Computed values

DFT (r2SCAN) predicts that the point defect V_{Pb}⁰ in PbSi₂C₃ [P6₃mc, No. 186] (36-atom cell) (remark: doubtful: the moment doesn't fit the electron count, so bands are partly filled on this k-mesh) has a calculated gap between the highest occupied and lowest unoccupied levels of 0.000 eV.
GFN1-xTB (tight binding) gives the point defect V_{Si}⁰ (site 3 of 4) in Si [P1̄, No. 2] (32-atom cell) a calculated gap between the highest occupied and lowest unoccupied levels of 0.081 eV.
rev-vdW-DF2 predicts that the point defect Teᵢ⁰ in ordered MoSSe₀.₅Te₀.₅ [P3m1, No. 156] (24-atom cell) (remark: doubtful: the cells may differ in a second way, such as a distortion that only some of them made, so their differences needn't come from the stated change) has a calculated gap between the highest occupied and lowest unoccupied levels of 0.000 eV.
PBEsol0 gives the point defect Sb_{Se} in ordered AlSe₀.₅S₀.₅ [P6̄m2, No. 187] (under -2.25% of biaxial strain in the (0001) plane, 1 in 8) a calculated gap between the highest occupied and lowest unoccupied levels of 0.000 eV.
DFT (LDA) gives the point defect As_{S} (site 1 of 2) in a sheet of Hf₃S₅Se (20% As) a calculated gap between the highest occupied and lowest unoccupied levels of 0.000 eV.
hybrid DFT (HSE06) gives the point defect Cu_{Mg} (site 4 of 4) in ordered Mg₀.₅Zn₀.₅O [Cm, No. 8] (1 in 8) a calculated gap between the highest occupied and lowest unoccupied levels of 2.895 eV, a net spin magnetization integrated over the cell of 1 μB and a maximum local spin moment of 0.773 μB.
DFT (LDA) gives the point defect V_{Se}⁰ (site 2 of 6) in ordered HfS₀.₂₅Se₁.₅Te₀.₂₅ [Pm, No. 6] (24-atom cell) (remark: doubtful: the moment doesn't fit the electron count, so bands are partly filled on this k-mesh) a calculated gap between the highest occupied and lowest unoccupied levels of 0.000 eV.
AM05 predicts that In₂GaAs₃ (indium gallium arsenide) [I4̄m2, No. 119] has a calculated gap between the highest occupied and lowest unoccupied levels of 0.000 eV.
DFT (PBE) predicts that Mo substituting for Nb in NbAs [I41md] (25% Mo) has a calculated gap between the highest occupied and lowest unoccupied levels of 0.000 eV.
DFT (PBE) gives a neutral H interstitial in HfZr2TiO8 [Cmm2] (24-atom cell) a calculated gap between the highest occupied and lowest unoccupied levels of 0.000 eV.
hybrid DFT (HSE06) gives the point defect V_{As}⁰ in B₂SbAs [P4̄m2, No. 115] (32-atom cell) a calculated gap between the highest occupied and lowest unoccupied levels of 0.000 eV and a maximum local spin moment of 0.103 μB.
DFT (r2SCAN) predicts that the point defect As_{Te} (site 1 of 4) in ordered W₀.₇₅Mo₀.₂₅Te₂ [P6̄m2, No. 187] (12.5% As) has a calculated gap between the highest occupied and lowest unoccupied levels of 0.000 eV.
PBEsol0 predicts that the point defect Li_{C} (site 1 of 2) in 2H graphite (C) (1 in 48) (remark: doubtful: the moment doesn't fit the electron count, so bands are partly filled on this k-mesh) has a calculated gap between the highest occupied and lowest unoccupied levels of 0.000 eV, a net spin magnetization integrated over the cell of 1.5 μB and a maximum local spin moment of 0.225 μB.
PBE0 predicts that the point defect V_{N}⁰ (site 1 of 4) in ordered AlTa₀.₅Nb₀.₅N₂O [P1, No. 1] (30-atom cell) has a calculated gap between the highest occupied and lowest unoccupied levels of 1.851 eV, a net spin magnetization integrated over the cell of 1 μB and a maximum local spin moment of 0.159 μB.
HSE06@PBE predicts that Sb substituting for S in NbSeSBr2 [C2/m] (1 in 6) has a calculated gap between the highest occupied and lowest unoccupied levels of 0.942 eV, a net spin magnetization integrated over the cell of 1 μB and a maximum local spin moment of 0.306 μB.
PBE+D3 predicts that the point defect P_{Se} in BiSbSeTe₂ [R3m, No. 160] (1 in 7) has a calculated gap between the highest occupied and lowest unoccupied levels of 0.000 eV.